At the r2SCAN meta-GGA level, AuIn3Sr2 [Cm] shows a density of states at the Fermi level with spin-orbit coupling of 0.48 per eV per atom.
According to r2SCAN meta-GGA, PtZn3 [Pmmn] has a density of states at the Fermi level with spin-orbit coupling of 0.26 per eV per atom and a cohesion energy calculated with SO coupling of 2.80 eV per atom.
At the r2SCAN meta-GGA level, AcLiMgPt2 [I-4m2] shows a density of states at the Fermi level with spin-orbit coupling of 0.38 per eV per atom.
At the r2SCAN meta-GGA level, Ta5W4Rh [P4/mmm] shows a density of states at the Fermi level with spin-orbit coupling of 0.54 per eV per atom and a cohesion energy calculated with SO coupling of 7.51 eV per atom.
According to r2SCAN meta-GGA, MgPtSn2 [Cmcm] has a density of states at the Fermi level with spin-orbit coupling of 0.30 per eV per atom.
According to r2SCAN meta-GGA, AgCa2Pt [P21/m] has a density of states at the Fermi level with spin-orbit coupling of 0.36 per eV per atom.
At the r2SCAN meta-GGA level, AuGe [P63/mmc] shows a density of states at the Fermi level with spin-orbit coupling of 0.33 per eV per atom.
At the r2SCAN+rVV10 level, La5Sb6Sr [C2/m] shows a density of states at the Fermi level with spin-orbit coupling of 0.36 per eV per atom.
According to r2SCAN meta-GGA, Pd4PtV5 [P4/mmm] has a density of states at the Fermi level with spin-orbit coupling of 1.00 per eV per atom.
At the r2SCAN meta-GGA level, Au2CaZn [R-3m] shows a density of states at the Fermi level with spin-orbit coupling of 0.40 per eV per atom.
According to r2SCAN meta-GGA, CoGaIrNi [F-43m] has a density of states at the Fermi level with spin-orbit coupling of 0.49 per eV per atom.
According to r2SCAN meta-GGA, Ba2EuIrO6 [C2/m] has a density of states at the Fermi level with spin-orbit coupling of 0.20 per eV per atom.
According to r2SCAN meta-GGA, BiInO2 [R-3m] has a density of states at the Fermi level with spin-orbit coupling of 0.17 per eV per atom.
According to r2SCAN meta-GGA, PdAuZn5 [P4/mmm] has a density of states at the Fermi level with spin-orbit coupling of 0.29 per eV per atom.
At the r2SCAN+rVV10 level, MnTe3 [P21/c] shows a density of states at the Fermi level with spin-orbit coupling of 0.28 per eV per atom.
At the r2SCAN meta-GGA level, AuCuGa [P42/mmc] shows a density of states at the Fermi level with spin-orbit coupling of 0.28 per eV per atom.
At the r2SCAN meta-GGA level, MgScSn2 [P4/mmm] shows a density of states at the Fermi level with spin-orbit coupling of 0.54 per eV per atom.
At the r2SCAN meta-GGA level, Au3Ba3In8 [C2/m] shows a density of states at the Fermi level with spin-orbit coupling of 0.47 per eV per atom.
At the r2SCAN meta-GGA level, Pt3Rh3V2 [Pmmm] shows a density of states at the Fermi level with spin-orbit coupling of 0.96 per eV per atom and a cohesion energy calculated with SO coupling of 5.54 eV per atom.
According to r2SCAN meta-GGA, LaPt2Zn [Pmmn] has a density of states at the Fermi level with spin-orbit coupling of 0.36 per eV per atom and a cohesion energy calculated with SO coupling of 4.84 eV per atom.
At the r2SCAN meta-GGA level, Ga3Ge2IrZr3 [P-62m] shows a density of states at the Fermi level with spin-orbit coupling of 0.59 per eV per atom.
At the r2SCAN meta-GGA level, Cu11Sb3 [Amm2] shows a density of states at the Fermi level with spin-orbit coupling of 0.21 per eV per atom.
At the r2SCAN+rVV10 level, Cs6PdSb2 [R-3m] shows a density of states at the Fermi level with spin-orbit coupling of 0.04 per eV per atom.
According to r2SCAN meta-GGA, La2Pt2Zn3 [C2/m] has a density of states at the Fermi level with spin-orbit coupling of 0.45 per eV per atom and a cohesion energy calculated with SO coupling of 4.01 eV per atom.
According to r2SCAN+rVV10, BiPd2Te3 [P-3m1] has a density of states at the Fermi level with spin-orbit coupling of 0.46 per eV per atom.
According to r2SCAN meta-GGA, Ba2Ca2Au3 [C2/m] has a density of states at the Fermi level with spin-orbit coupling of 0.58 per eV per atom.
According to r2SCAN meta-GGA, Pt4Rh7Ru [P-3m1] has a density of states at the Fermi level with spin-orbit coupling of 1.34 per eV per atom and a cohesion energy calculated with SO coupling of 5.30 eV per atom.
At the r2SCAN meta-GGA level, Ru3Ir [P63/mmc] shows a density of states at the Fermi level with spin-orbit coupling of 0.76 per eV per atom and a cohesion energy calculated with SO coupling of 6.24 eV per atom.
At the r2SCAN+rVV10 level, Y5Sb4Te [I4/mmm] shows a density of states at the Fermi level with spin-orbit coupling of 0.21 per eV per atom.
According to r2SCAN+rVV10, Cs3Dy2S6U [C2/m] (remark: 4f levels left out) has a density of states at the Fermi level with spin-orbit coupling of 0.13 per eV per atom.
At the r2SCAN+rVV10 level, Bi5InTi3 [P6/mmm] shows a density of states at the Fermi level with spin-orbit coupling of 0.69 per eV per atom.
At the r2SCAN meta-GGA level, Ba2Sn3Zn [Pmm2] shows a density of states at the Fermi level with spin-orbit coupling of 0.43 per eV per atom.